## triclinic C19H14N4OS (#2)
r²SCAN+rVV10 results
Vzz(O): -18.0 ×10²¹ V/m²
EFG asymmetry (O): 0.23
absolute value of eQV_zz/h at the oxygen nucleus: 11.1 MHz
highest ν_NQR(O): 3.31 MHz
Vzz(S): -22.5 ×10²¹ V/m²
EFG asymmetry (S): 0.82

## triclinic C12H12ClCuN4O4S4 (#2)
r²SCAN+rVV10 results
Vzz(Cu): 0.53 ×10²¹ V/m²
EFG asymmetry (Cu): 0.92
absolute value of eQV_zz/h at the copper nucleus: 2.80 MHz
highest ν_NQR(Cu): 1.58 MHz
Vzz(Cl): 0.25 ×10²¹ V/m²
EFG asymmetry (Cl): 0.61

## tetragonal FePd8 (#139)
r2SCAN results
Vzz(Fe): 0.06 ×10²¹ V/m²
EFG asymmetry (Fe): 0.00

## rhombohedral Sb2TeSe2 (#160)
r²SCAN+rVV10 results
Vzz(Te): 0.99 ×10²¹ V/m²
EFG asymmetry (Te): 0.00

## tetragonal Sr2MgAl (#123)
r2SCAN results
Vzz(Sr): -0.26 ×10²¹ V/m²
EFG asymmetry (Sr): 0.00
absolute value of eQV_zz/h at the strontium nucleus: 1.90 MHz
highest ν_NQR(Sr): 0.317 MHz
Vzz(Mg): 0.27 ×10²¹ V/m²
EFG asymmetry (Mg): 0.00

## orthorhombic K5VO4F2 (#38)
r2SCAN results
Vzz(V): -0.92 ×10²¹ V/m²
EFG asymmetry (V): 0.64
absolute value of eQV_zz/h at the vanadium nucleus: 1.15 MHz
highest ν_NQR(V): 0.236 MHz
Vzz(F): -1.33 ×10²¹ V/m²
EFG asymmetry (F): 0.70

## Ca2MnAu4Ga3 (P-4m2)
r2SCAN results
Vzz(Ca): 0.85 ×10²¹ V/m²
EFG asymmetry (Ca): 0.47
absolute value of eQV_zz/h at the calcium nucleus: 0.837 MHz
highest ν_NQR(Ca): 0.175 MHz
Vzz(Mn): 0.43 ×10²¹ V/m²
EFG asymmetry (Mn): 0.00

## orthorhombic Zr4N (#64)
r2SCAN results
Vzz(N): 0.34 ×10²¹ V/m²
EFG asymmetry (N): 0.41
absolute value of eQV_zz/h at the nitrogen nucleus: 0.166 MHz
highest ν_NQR(N): 0.142 MHz

## tetragonal Ba2PdIrO6 (#87)
r2SCAN results
Vzz(Ba): -4.95 ×10²¹ V/m²
EFG asymmetry (Ba): 0.03
absolute value of eQV_zz/h at the barium nucleus: 28.2 MHz
highest ν_NQR(Ba): 14.1 MHz

## tetragonal CaMnCoC2 (#119)
r2SCAN results
Vzz(Ca): -2.38 ×10²¹ V/m²
EFG asymmetry (Ca): 0.00
absolute value of eQV_zz/h at the calcium nucleus: 2.35 MHz
highest ν_NQR(Ca): 0.503 MHz
Vzz(Mn): 6.57 ×10²¹ V/m²
EFG asymmetry (Mn): 0.00

## trigonal C6H15BrN3NaO3 (#159)
r²SCAN+rVV10 results
Vzz(Br): -4.74 ×10²¹ V/m²
EFG asymmetry (Br): 0.00
absolute value of eQV_zz/h at the bromine nucleus: 35.4 MHz
highest ν_NQR(Br): 17.7 MHz

## monoclinic KIn5Te8 (#12)
r²SCAN+rVV10 results
Vzz(K): 1.14 ×10²¹ V/m²
EFG asymmetry (K): 0.74
absolute value of eQV_zz/h at the potassium nucleus: 1.66 MHz
highest ν_NQR(K): 0.904 MHz

## tetragonal Sr2Au7Bi (#115)
r2SCAN results
Vzz(Sr): 4.11 ×10²¹ V/m²
EFG asymmetry (Sr): 0.01
absolute value of eQV_zz/h at the strontium nucleus: 30.3 MHz
highest ν_NQR(Sr): 5.06 MHz
Vzz(Bi): -36.0 ×10²¹ V/m²
EFG asymmetry (Bi): 0.00

## monoclinic MnSe5 (#10)
r²SCAN+rVV10 results
Vzz(Mn): -1.02 ×10²¹ V/m²
EFG asymmetry (Mn): 0.59
absolute value of eQV_zz/h at the manganese nucleus: 8.11 MHz
highest ν_NQR(Mn): 2.29 MHz

## trigonal SrSn(AsO4)2 (#147)
r2SCAN results
Vzz(As): -7.86 ×10²¹ V/m²
EFG asymmetry (As): 0.00
absolute value of eQV_zz/h at the arsenic nucleus: 59.1 MHz
highest ν_NQR(As): 29.6 MHz

## monoclinic La6SbAs2S3 (#12)
r²SCAN+rVV10 results
Vzz(Sb): 1.47 ×10²¹ V/m²
EFG asymmetry (Sb): 0.70
absolute value of eQV_zz/h at the antimony nucleus: 19.3 MHz
highest ν_NQR(Sb): 5.36 MHz
Vzz(As): 1.32 ×10²¹ V/m²
EFG asymmetry (As): 0.15